Simulation summary

Formula & Space group & System & Functional & Remark & Result \\
\hline
W$_2$MoSi$_6$ & Immm & substitutional zinc impurity at the silicon site (Zn$_\text{Si}$) (next to 1 Mo, 5 Si and 4 W), 1 in 18 & DFT (PBE) & doubtful & density of states within about 0.4 eV of the Fermi level 0.226 states/eV per atom \\
hcp Zn & P63/mmc & (10-10) surface, 9.1 Å film & DFT (PBE) & - & density of states within about 0.4 eV of the Fermi level 0.319 states/eV per atom \\
Hf$_2$Ta$_3$C$_5$ & C2/m & neutral hydrogen at an interstitial site (H$_\text{i}$), 30-atom cell & DFT (PBE) & - & density of states within about 0.4 eV of the Fermi level 0.248 states/eV per atom \\
TaWCN & Pmm2 & substitutional oxygen impurity at the nitrogen site (O$_\text{N}$), under -2% of biaxial strain in the (001) plane (on the ordered crystal's own axes), 12.5% O & DFT (PBE) & - & density of states within about 0.4 eV of the Fermi level 0.086 states/eV per atom \\
Li2FeTe2 & P-4m2 & W substituting for Fe, 25% W & revPBE & not the ground state & density of states within about 0.4 eV of the Fermi level 0.509 states/eV per atom; spin polarisation near the Fermi level -95.77 %; net spin moment of the cell 8 μB; largest spin moment on one atom 3.163 μB \\
Mo$_3$CrN$_4$ & P$\bar{3}$m1 & neutral chromium monovacancy (V$_\text{Cr}$), 32-atom cell & r2SCAN meta-GGA & - & density of states within about 0.4 eV of the Fermi level 0.321 states/eV per atom; spin polarisation near the Fermi level -8.09 %; net spin moment of the cell 8.629 μB; largest spin moment on one atom 2.294 μB \\
B2 NiGa & Pm-3m & - & vdW-DF-cx & - & density of states within about 0.4 eV of the Fermi level 0.483 states/eV per atom \\
palladium silicide (Pd$_2$Si) & Pnma & neutral palladium monovacancy (V$_\text{Pd}$) (4-fold site), 24-atom cell & DFT (PBEsol) & - & density of states within about 0.4 eV of the Fermi level 0.206 states/eV per atom \\
quaternary Heusler MnCoNiSn & F$\bar{4}$3m & neutral antisite tin on the cobalt sublattice (Sn$_\text{Co}$), 32-atom cell & DFT (PBE) & - & density of states within about 0.4 eV of the Fermi level 0.693 states/eV per atom; spin polarisation near the Fermi level -34.82 %; net spin moment of the cell 38.7 μB; largest spin moment on one atom 3.386 μB \\
TiSe2 & - & Bi substituting for Ti in a sheet, 8.33% Bi & GFN1-xTB (tight binding) & - & density of states within about 0.4 eV of the Fermi level 0.952 states/eV per atom \\
AgCu$_2$Sn & Amm2 & - & DFT (PBEsol) & - & density of states within about 0.4 eV of the Fermi level 0.264 states/eV per atom \\
HfNbW2C3 & #160 & - & optB88-vdW & - & density of states within about 0.4 eV of the Fermi level 0.295 states/eV per atom \\
C15 HfFe$_2$ & Fd$\bar{3}$m & substitutional molybdenum impurity at the iron site (Mo$_\text{Fe}$), 1 in 16 & DFT (PBEsol) & - & density of states within about 0.4 eV of the Fermi level 0.806 states/eV per atom; spin polarisation near the Fermi level -4.58 %; net spin moment of the cell 24.13 μB; largest spin moment on one atom 1.930 μB \\
cadmium germanium nitride (CdGeN$_2$) & P3m1 & substitutional aluminum impurity at the germanium site (Al$_\text{Ge}$), under +1% of biaxial strain in the (0001) plane (on the ordered crystal's own axes), 25% Al & DFT (PBE) & - & density of states within about 0.4 eV of the Fermi level 0.232 states/eV per atom \\
Sc$_6$GaTe$_2$ & P$\bar{6}$2m & neutral tellurium monovacancy (V$_\text{Te}$), 27-atom cell & DFT (PBE) & - & density of states within about 0.4 eV of the Fermi level 1.177 states/eV per atom \\
Mg$_2$ZnSi$_2$GeP$_6$ & Cm & substitutional sulfur impurity at the phosphorus site (S$_\text{P}$) (next to 1 Ge, 2 Mg and 1 Zn), 16.7% S & DFT (PBEsol) & - & density of states within about 0.4 eV of the Fermi level 0.179 states/eV per atom \\
TiTaSiGe & Pmm2 & - & DFT (PBE) & - & density of states within about 0.4 eV of the Fermi level 0.509 states/eV per atom \\
C15 YRh$_2$ & - & - & WC & - & density of states within about 0.4 eV of the Fermi level 0.693 states/eV per atom \\
SrHfCd4Sb4 & P2/m & - & DFT (PBE) & - & density of states within about 0.4 eV of the Fermi level 0.376 states/eV per atom \\
PbGe & F-43m & neutral Pb vacancy, 32-atom cell & vdW-DF-C09 & - & density of states within about 0.4 eV of the Fermi level 0.321 states/eV per atom \\
Pd$_3$PtGe$_4$ & Pm & - & DFT-LDA & - & density of states within about 0.4 eV of the Fermi level 0.265 states/eV per atom; energy of mixing from PtGe and PdGe in the Pnma structure -7.763 meV/atom \\
MoAlB & C2/c & substitutional zinc impurity at the aluminum site (Zn$_\text{Al}$), 1 in 10 & r2SCAN meta-GGA & - & density of states within about 0.4 eV of the Fermi level 0.203 states/eV per atom \\
HfNbGe$_4$ & F222 & - & DFT-LDA & - & density of states within about 0.4 eV of the Fermi level 0.324 states/eV per atom \\
Mo3Co3Ge2Si2 & Pm & - & DFT-LDA & - & density of states within about 0.4 eV of the Fermi level 0.900 states/eV per atom \\